First-principles data

Crystal & Space group & Case & lab value & Method & Remark & Calculated energy band gap [eV] \\
\hline
KAgO & I4/mmm & - & - & HSE06@PBE & - & 2.97 \\
Na$_2$H$_3$CO$_4$F & P2$_1$/m & (010)-plane biaxial strain: -2% & - & HSE06@PBE & - & 7.25 \\
YIn$_4$N$_5$ & I4/m & (001)-plane biaxial strain: +1.5% & - & HSE06@PBE & - & 1.06 \\
SrPbBiTaO$_6$ & Amm2 & ordered Amm2 structure with 0% unlike-atom pairs & - & PBE & - & 0.52 \\
cubic CsSnBr$_3$ & - & - & - & HSE06 & - & 0.93 \\
ordered NbAs$_{0.5}$P$_{0.5}$ & Cm & - & - & HSE06 & - & 0.00 \\
AlNbO$_4$ & P$\bar{4}$m2 & - & - & WC & - & 2.26 \\
ordered Si$_{0.5}$Ge$_{0.5}$ & P3m1 & - & Si0.5Ge0.5 (alloy, amorphous): optical gap 1.45 eV (film, hydrogenated a-Si,Ge:H, about 50 at.% Ge, glow discharge, Tauc plot) & GFN1-xTB (tight binding) & - & 0.33 \\
Co$_3$Ni$_2$Si$_{10}$ & C2/m & (001)-plane biaxial strain: -2.4% & - & PBE & - & 0.00 \\
Sr$_2$ZrTiO$_6$ & P4/mmm & - & - & LDA & - & 1.84 \\
Zn$_5$Ge$_3$O$_8$ & Cm & - & - & PBE0@PBE & - & 1.77 \\
Al2TeSe & R3m & - & - & PBE+D3(BJ) & - & 0.99 \\
MgCd2ZnO4 & Pm & - & - & HSE06@PBE & - & 2.04 \\
Cd4ZnTe5 & Imm2 & - & Cd0.8Zn0.2Te (alloy, F-43m): optical gap 1.57 eV (300 K, transmission cut-on energy, optical transmission) & HSE06@PBE & - & 1.32 \\
AsNbO$_4$ & Pmn2$_1$ & - & - & HSE06@PBE & - & 4.09 \\
AuAg9InSn & P4mm & -2% uniaxial strain along [001] & - & PBEsol & - & 0.00 \\
Nd2AlGaO6 & R-3 & at 15 GPa & - & PBE0 & - & 6.16 \\
ordered W$_{0.5}$Mo$_{0.5}$Co$_3$ & P$\bar{6}$m2 & -1.5% [11$\bar{2}$0] uniaxial strain & - & PBE & - & 0.00 \\
LaLuF$_6$ & P2/m & +2.4% [010] uniaxial strain & - & HSE06@PBE & doubtful: the result may have an error that comes from the set-up or the analysis & 11.00 \\
Pt$_2$AlCu$_9$ & P4/mmm & - & - & PBEsol & - & 0.00 \\
CrNbSe$_4$ & - & isolated sheet, strained -1.2% along both in-plane axes & - & PBEsol & - & 0.00 \\
SnTe & P6$_3$/mmc & B4-type starting model & SnTe (Fm-3m): band gap 0.18 eV & r2SCAN & - & 0.48 \\
ReSTe & F$\bar{4}$3m & - & - & HSE06 & - & 0.59 \\
ordered In$_{0.25}$Ga$_{0.75}$Sb & R3m & - & In0.25Ga0.75Sb (alloy, F-43m): band gap 0.5 eV (polycrystal, 300 K, electrical and optical) & r2SCAN & doubtful: so small a gap may close between the k-points & 0.02 \\